Calculated properties

Compound; System; Method; Remark; Result
transition state for diffusion of H into the Si-terminated tetragonal WSi2(112) surface; 1.2 H atoms per nm², between the lowest-energy site up to 2.15 Å below the surface and the lowest-energy site 2.15–4.3 Å below it; rev-vdW-DF2; -; "largest displacement of a host atom 0.22 Å; strain energy of the host lattice 0.34 eV"
O at a subsurface interstitial site of the Al/Ni-terminated NiAl(110) surface; 7 O* per cell, areal density 10.0 nm⁻², weakest-binding one moved to its minimum-energy site 2.15–4.3 Å under the surface, other O* staying adsorbed; rev-vdW-DF2; -; "largest displacement of a host atom (in the cell, from all its O atoms together) 0.75 Å; strain energy of the host lattice (in the cell, from all its O atoms together) 3.90 eV"
interstitial F in the Mo(110) subsurface; energetically most favourable site 2.15–4.3 Å into the slab, at 1.8 F atoms per square nanometre; rev-vdW-DF2; -; "largest displacement of a host atom 0.44 Å; strain energy of the host lattice 2.12 eV"
subsurface interstitial O under the Al-terminated Al3Ti(110) surface; the most weakly bound atom of an adsorbed layer of 10.0 O atoms/nm² (7 per cell), with the others left on the surface, most stable site 2.15 to 5 Å deep; rev-vdW-DF2; the layer reconstructs the surface, and other reconstructions may be lower; "largest displacement of a host atom (in the cell, from all its O atoms together) 1.05 Å; strain energy of the host lattice (in the cell, from all its O atoms together) 2.29 eV"
subsurface interstitial N under the Ir(111) surface; 1.7 N atoms/nm², most stable site up to 2.15 Å deep; rev-vdW-DF2; -; "largest displacement of a host atom 0.37 Å; strain energy of the host lattice 1.80 eV"
Ta(110) with O at the transition state for inward diffusion; 1.6 O atoms per nm², between the lowest-energy site up to 2.15 Å below the surface and the lowest-energy site 2.15–4.3 Å below it; rev-vdW-DF2; -; "largest displacement of a host atom 0.38 Å; strain energy of the host lattice 1.15 eV"
subsurface interstitial H under the Al/Rh-terminated RhAl(110) surface; the most weakly bound atom of an adsorbed layer of 10.6 H atoms/nm² (8 per cell), with the others left on the surface, most stable site 2.15 to 4.3 Å deep; rev-vdW-DF2; -; "largest displacement of a host atom (in the cell, from all its H atoms together) 0.20 Å; strain energy of the host lattice (in the cell, from all its H atoms together) 0.60 eV"
subsurface interstitial H under the Al-terminated γ-TiAl(110) surface; indices of the four-atom cell, 1.5 H atoms/nm², most stable site up to 2.15 Å deep; rev-vdW-DF2; -; "largest displacement of a host atom 0.08 Å; strain energy of the host lattice 0.04 eV"
transition state of carbon in-diffusion at the silicon-terminated TaSi₂(101̄2) surface; C areal density 1.0 nm⁻², path endpoints: lowest-energy sites on the surface and up to 2.15 Å below it; rev-vdW-DF2; -; "largest displacement of a host atom 1.03 Å; strain energy of the host lattice 0.88 eV"
transition state of oxygen in-diffusion at the silicon-terminated Mo₃Si(110) surface; 4.4 oxygen adatoms per square nanometer (3 per cell), all left on the surface but the most weakly bound, which is between its best surface site and its best buried site no deeper than 2.15 Å; rev-vdW-DF2; the saddle leads to a state with a displaced host atom; "largest displacement of a host atom (in the cell, from all its O atoms together) 1.49 Å; strain energy of the host lattice (in the cell, from all its O atoms together) 3.13 eV"
F at a subsurface interstitial site of the Ni/Si-terminated NiSi(111) surface; axes b < a < c, the most weakly bound atom of an adsorbed layer of 5.2 F atoms/nm² (4 per cell), with the others left on the surface, most stable site up to 2.15 Å deep; rev-vdW-DF2; metastable, as a structure with another adatom moved lies lower; "largest displacement of a host atom (in the cell, from all its F atoms together) 0.85 Å; strain energy of the host lattice (in the cell, from all its F atoms together) 2.61 eV"
interstitial S in the Rh(111) subsurface; 1.8 S nm⁻², minimum-energy subsurface site no deeper than 2.15 Å; rev-vdW-DF2; a host atom moved far off its site; "largest displacement of a host atom 1.45 Å; strain energy of the host lattice 2.67 eV"
atomic F on the Cu(111) surface; 2.0 F atoms/nm², most stable site; rev-vdW-DF2; -; "largest displacement of a host atom 0.08 Å; strain energy of the host lattice 0.08 eV"
interstitial F in the W(110) subsurface; energetically most favourable site 2.15–4.3 Å into the slab, at 1.8 F atoms per square nanometre; rev-vdW-DF2; -; "largest displacement of a host atom 0.43 Å; strain energy of the host lattice 2.53 eV"
transition state for diffusion of F into the Si-terminated C54-TiSi2(111) surface; axes a < b < c, the most weakly bound atom of an adsorbed layer of 10.3 F atoms/nm² (7 per cell), with the others left on the surface, between its most stable site up to 2.15 Å deep and that 2.15 to 4.3 Å deep; rev-vdW-DF2; "the clean surface is partly reconstructed; the layer reconstructs the surface, and other reconstructions may be lower; the saddle leads to a state with a displaced host atom"; "largest displacement of a host atom (in the cell, from all its F atoms together) 1.92 Å; strain energy of the host lattice (in the cell, from all its F atoms together) 4.69 eV"
interstitial H in the Ru(0001) subsurface; 1.7 H nm⁻², minimum-energy subsurface site no deeper than 2.15 Å; rev-vdW-DF2; -; "largest displacement of a host atom 0.09 Å; strain energy of the host lattice 0.17 eV"
saddle-point configuration for an inward O hop at the (Al,Co)-terminated CoAl(110) surface; 10.3 oxygen adatoms per square nanometer (7 per cell), all left on the surface but the most weakly bound, which is between its best surface site and its best buried site no deeper than 2.15 Å; rev-vdW-DF2; magnetic, but relaxed without spin; "largest displacement of a host atom (in the cell, from all its O atoms together) 0.99 Å; strain energy of the host lattice (in the cell, from all its O atoms together) 4.45 eV"
subsurface interstitial H under the Ru/Si-terminated CsCl-type RuSi(110) surface; 1.4 H nm⁻², minimum-energy subsurface site no deeper than 2.15 Å; rev-vdW-DF2; -; "largest displacement of a host atom 0.46 Å; strain energy of the host lattice 0.47 eV"
Al-terminated RuAl(100) with subsurface interstitial N; 9.8 N/nm² adlayer (7 per cell), weakest-bound atom placed in its most stable position at most 2.15 Å beneath the surface, all others adsorbed; rev-vdW-DF2; -; "largest displacement of a host atom (in the cell, from all its N atoms together) 0.81 Å; strain energy of the host lattice (in the cell, from all its N atoms together) 4.98 eV"
interstitial C in the Pd(100) subsurface; energetically most favourable site 2.15–4.3 Å into the slab, at 1.6 C atoms per square nanometre; rev-vdW-DF2; -; "largest displacement of a host atom 0.14 Å; strain energy of the host lattice 0.24 eV"
transition state for diffusion of O into the Al-terminated θ-CuAl2(001) surface; the most weakly bound atom of an adsorbed layer of 9.6 O atoms/nm² (7 per cell), with the others left on the surface, between its most stable site up to 2.15 Å deep and that 2.15 to 5 Å deep; rev-vdW-DF2; "the layer reconstructs the surface, and other reconstructions may be lower; a whole plane shifted sideways, so it may depend on the slab's size"; "largest displacement of a host atom (in the cell, from all its O atoms together) 1.32 Å; strain energy of the host lattice (in the cell, from all its O atoms together) 2.50 eV"
atomic N on the Al-terminated Al3Ta(110) surface; 1.4 N atoms/nm², most stable site; rev-vdW-DF2; -; "largest displacement of a host atom 0.23 Å; strain energy of the host lattice 0.44 eV"
transition state for diffusion of O into the Si-terminated MnP-type RhSi(011) surface; axes b < a < c, 1.3 O atoms/nm², between its most stable site on the surface and that up to 2.15 Å deep; rev-vdW-DF2; -; "largest displacement of a host atom 0.54 Å; strain energy of the host lattice 1.61 eV"
atomic S on the Al/Ir-terminated IrAl(110) surface; 2.0 S atoms/nm², most stable site; rev-vdW-DF2; -; "largest displacement of a host atom 0.16 Å; strain energy of the host lattice 0.34 eV"
the transition state for diffusion of H into the Pt(111) surface; the most weakly bound atom of an adsorbed layer of 14.8 H atoms/nm² (7 per cell), with the others left on the surface, between its most stable site up to 2.15 Å deep and that 2.15 to 4.3 Å deep; rev-vdW-DF2; -; "largest displacement of a host atom (in the cell, from all its H atoms together) 0.17 Å; strain energy of the host lattice (in the cell, from all its H atoms together) 0.45 eV"
transition state for diffusion of N into the Si-terminated tetragonal MoSi2(112) surface; 4.8 nitrogen adatoms per square nanometer (4 per cell), all left on the surface but the most weakly bound, which is between its best surface site and its best buried site no deeper than 2.15 Å; rev-vdW-DF2; -; "largest displacement of a host atom (in the cell, from all its N atoms together) 0.71 Å; strain energy of the host lattice (in the cell, from all its N atoms together) 2.25 eV"
transition state of oxygen in-diffusion at the silicon-terminated CoSi₂(111) surface; O areal density 2.0 nm⁻², path endpoints: lowest-energy sites on the surface and up to 2.58 Å below it; rev-vdW-DF2; -; "largest displacement of a host atom 0.72 Å; strain energy of the host lattice 1.98 eV"
interstitial O in the Al(111) subsurface; 2.0 O nm⁻², minimum-energy subsurface site no deeper than 2.15 Å; rev-vdW-DF2; -; "largest displacement of a host atom 0.29 Å; strain energy of the host lattice 0.21 eV"
Si-terminated NiSi₂(111) with subsurface interstitial O; 5.9 O/nm² adlayer (3 per cell), weakest-bound atom placed in its most stable position at most 2.58 Å beneath the surface, all others adsorbed; rev-vdW-DF2; "the layer reconstructs the surface, and other reconstructions may be lower; a whole plane shifted sideways, so it may depend on the slab's size"; "largest displacement of a host atom (in the cell, from all its O atoms together) 1.18 Å; strain energy of the host lattice (in the cell, from all its O atoms together) 2.93 eV"
atomic C on the Si-terminated PtSi(011) surface; axes b < a < c, 1.3 C atoms/nm², most stable site; rev-vdW-DF2; -; "largest displacement of a host atom 0.24 Å; strain energy of the host lattice 0.35 eV"